compound; symmetry; case; method; surface energy [J/m²]
AlZn2Ti2 (100); P4/m, No. 83; -; r2SCAN; 1.8
NiLaSi2 (001); Cmcm, No. 63; ISPIN = 1; r2SCAN; 1.4
BiSbS3; Pnma; (100) surface; r²SCAN+D4; 0.2
orthorhombic LaYO3; Pnma; (100) surface; r2SCAN; 1.1
SnW31 (110); Fm-3m, No. 225; -; r2SCAN; 3.4
In3CuNd2 (01-12); P3m1, No. 156; -; r2SCAN; 1.0
Ga3Nb2Ti3 (0001); P63/mcm, No. 193; -; r2SCAN; 2.1
In2Zr3N (110); P4132, No. 213; -; r2SCAN; 1.3
MnBa2Te3 (100); Pnma, No. 62; -; r2SCAN; 0.5
Ni2Ca3Ge3 (041); Cmcm, No. 63; ISPIN = 1; PBEsol; 0.8
Mg2HfIr3; Cmmm; (110) surface; r2SCAN; 2.3
CuPd2Ti (110); I4/mmm, No. 139; -; r2SCAN; 2.2
TaHf2N4 (110); Fd-3m, No. 227; -; r2SCAN; 1.9
Bi2Sr4O (110); I4mm, No. 107; -; r²SCAN+rVV10; 0.7
Y4SiSe3 (100); I4/mmm, No. 139; -; r2SCAN; 0.7
Ac2Ir; Pnma; (201) surface; r2SCAN; 0.7